Calculated properties

r2SCAN run on LaCo₂Zn₉ [I4₁/amd] finished: nearest-neighbour bond length d(Co–Zn) = 2.49 Å, nearest-neighbour bond length d(La–Zn) = 3.27 Å
r²SCAN+U run on SrV₂SbO₈ [C2/m] finished: nearest-neighbour bond length d(V–O) = 1.65 Å, nearest-neighbour bond length d(Sb–O) = 2.02 Å, nearest-neighbour bond length d(Sr–O) = 2.57 Å
r²SCAN+rVV10 run on In₂SnTe [I4̄2d] finished: nearest-neighbour bond length d(In–Sn) = 2.78 Å, nearest-neighbour bond length d(In–Te) = 2.93 Å
r2SCAN run on Hg₂F₅ [P1̄] finished: nearest-neighbour bond length d(Hg–F) = 2.08 Å
r2SCAN run on MoCrB₃ [Cmcm] finished: NN B–B separation = 1.75 Å, nearest-neighbour bond length d(Cr–B) = 2.14 Å, nearest-neighbour bond length d(Mo–B) = 2.36 Å
r2SCAN run on Sr₅Pb₃F [I4/mcm] finished: nearest-neighbour bond length d(Sr–F) = 2.51 Å, NN Pb–Pb separation = 3.10 Å, nearest-neighbour bond length d(Sr–Pb) = 3.43 Å
r2SCAN run on BaCeAcN3 [P21/m] finished: nearest-neighbour bond length d(Ce–N) = 2.29 Å, nearest-neighbour bond length d(Ac–N) = 2.61 Å, nearest-neighbour bond length d(Ba–N) = 2.92 Å
r²SCAN+rVV10 run on Sn₅GeTe₇ [C2/m] finished: nearest-neighbour bond length d(Ge–Te) = 2.84 Å, nearest-neighbour bond length d(Sn–Te) = 2.94 Å
r²SCAN+rVV10 run on TlCdBr₂F [P2₁/m] finished: nearest-neighbour bond length d(Cd–F) = 2.20 Å, nearest-neighbour bond length d(Tl–F) = 2.59 Å, nearest-neighbour bond length d(Cd–Br) = 2.72 Å
r2SCAN run on Mg₃NbPd₁₂ [P4/mmm] finished: nearest-neighbour bond length d(Nb–Pd) = 2.74 Å, NN Pd–Pd separation = 2.74 Å, nearest-neighbour bond length d(Mg–Pd) = 2.76 Å
r2SCAN run on TiTa₂W [Fm3̄m] finished: nearest-neighbour bond length d(Ta–W) = 2.81 Å, nearest-neighbour bond length d(Ti–Ta) = 2.81 Å
r2SCAN run on YMnSiN [P4/nmm] finished: nearest-neighbour bond length d(Si–N) = 1.76 Å, nearest-neighbour bond length d(Y–N) = 2.30 Å, nearest-neighbour bond length d(Mn–Si) = 2.35 Å
r2SCAN run on Ba₃Sr₂InAl₅ [P6̄m2] finished: NN Al–Al separation = 2.72 Å, nearest-neighbour bond length d(Ba–In) = 3.49 Å, nearest-neighbour bond length d(Ba–Al) = 3.50 Å, nearest-neighbour bond length d(Sr–Al) = 3.67 Å
r²SCAN+rVV10 run on CsScCl₄ [Pbcn] finished: nearest-neighbour bond length d(Sc–Cl) = 2.40 Å, nearest-neighbour bond length d(Cs–Cl) = 3.40 Å
r²SCAN+rVV10 run on AgSnAsSe3 [P21/m] finished: nearest-neighbour bond length d(As–Se) = 2.43 Å, nearest-neighbour bond length d(Ag–Se) = 2.62 Å, nearest-neighbour bond length d(Sn–Se) = 2.84 Å
r²SCAN+U run on BaMo(AsO4)2 [P-3] finished: nearest-neighbour bond length d(As–O) = 1.66 Å, nearest-neighbour bond length d(Mo–O) = 2.02 Å, nearest-neighbour bond length d(Ba–O) = 2.96 Å
r²SCAN+rVV10 run on Rb₃K₃PuBr₈ [R3̄m] finished: nearest-neighbour bond length d(Pu–Br) = 3.03 Å, nearest-neighbour bond length d(K–Br) = 3.27 Å, nearest-neighbour bond length d(Rb–Br) = 3.40 Å
r2SCAN run on Mn3Rh4Zn [Pmmm] finished: nearest-neighbour bond length d(Rh–Zn) = 2.60 Å, nearest-neighbour bond length d(Mn–Rh) = 2.61 Å
r2SCAN run on LiMnAs [P4/nmm] finished: nearest-neighbour bond length d(Mn–As) = 2.56 Å, nearest-neighbour bond length d(Li–As) = 2.65 Å
r2SCAN run on Y₂Pt₂Ga [Immm] finished: nearest-neighbour bond length d(Pt–Ga) = 2.62 Å, nearest-neighbour bond length d(Y–Pt) = 2.94 Å
r2SCAN run on Sc₄TiAl [Cmmm] finished: nearest-neighbour bond length d(Sc–Al) = 3.02 Å, nearest-neighbour bond length d(Sc–Ti) = 3.02 Å
r²SCAN+U run on Sr₂CoWO₆ [C2/m] finished: nearest-neighbour bond length d(W–O) = 1.92 Å, nearest-neighbour bond length d(Co–O) = 2.09 Å, nearest-neighbour bond length d(Sr–O) = 2.53 Å
r2SCAN run on Sc₂Mn₃Ir [C2/m] finished: NN Mn–Mn separation = 2.52 Å, nearest-neighbour bond length d(Mn–Ir) = 2.62 Å, nearest-neighbour bond length d(Sc–Ir) = 2.98 Å
r2SCAN run on YCo₂Ga₂ [I4/mmm] finished: nearest-neighbour bond length d(Co–Ga) = 2.35 Å, nearest-neighbour bond length d(Y–Co) = 3.17 Å
r2SCAN run on Li₂MgZnF₆ [R3] finished: nearest-neighbour bond length d(Li–F) = 1.92 Å, nearest-neighbour bond length d(Mg–F) = 1.96 Å, nearest-neighbour bond length d(Zn–F) = 1.99 Å
r2SCAN run on Cs₃NaAg₂H₆ [P3̄m1] finished: nearest-neighbour bond length d(Ag–H) = 1.79 Å, nearest-neighbour bond length d(Na–H) = 2.52 Å, nearest-neighbour bond length d(Cs–H) = 3.03 Å
r2SCAN run on RuMo2S4 [P-1] finished: nearest-neighbour bond length d(Ru–S) = 2.36 Å, nearest-neighbour bond length d(Mo–S) = 2.39 Å
r²SCAN+U run on K₂CoBr₂F₂ [C2/m] finished: nearest-neighbour bond length d(Co–F) = 1.92 Å, nearest-neighbour bond length d(K–F) = 2.57 Å, nearest-neighbour bond length d(Co–Br) = 2.73 Å
r2SCAN run on BaCa3Al8 [R3m] finished: NN Al–Al separation = 2.81 Å, nearest-neighbour bond length d(Ca–Al) = 3.29 Å, nearest-neighbour bond length d(Ba–Al) = 3.37 Å
r2SCAN run on Ti₇Co₆ [R3̄m] finished: nearest-neighbour bond length d(Ti–Co) = 2.41 Å, NN Ti–Ti separation = 2.59 Å
r2SCAN run on NaCu(IO₃)₃ [P1̄] finished: nearest-neighbour bond length d(I–O) = 1.78 Å, nearest-neighbour bond length d(Cu–O) = 1.91 Å, nearest-neighbour bond length d(Na–O) = 2.43 Å
r²SCAN+U run on Li₄PbCoO₆ [C2] finished: nearest-neighbour bond length d(Co–O) = 1.89 Å, nearest-neighbour bond length d(Li–O) = 1.95 Å, nearest-neighbour bond length d(Pb–O) = 2.16 Å